formula  case  functional  remark  C_Q(¹⁷O) [MHz]
amorphous ternary oxide containing indium and gallium in a mole ratio of 1 to 5  O atom (bonded to 2 In and 2 Ga; 2.66 Å from the defect) at an O vacancy holding one H (charge +1; as H on metal; the missing O was bonded to 1 In and 2 Ga; nearest metals Ga at 2.0 Å, In at 2.1 Å, Ga at 3.0 Å, Ga at 3.1 Å and Ga at 3.6 Å)  HSE06 on r2SCAN geometries  such values missed their lab check; a learned potential made the glass  -4.80